[TPSS] palladium(II) oxide (No. 216) (remark: doubtful: it includes the strain energy of another functional's geometry): relative energy E_rel (reference: P42/mmc structure) = 688.9 meV per atom
[DFT-PBE] rocksalt zinc oxide (No. 225), relaxed from C2/c: relative energy E_rel (reference: P42/mmc structure) = -164.5 meV per atom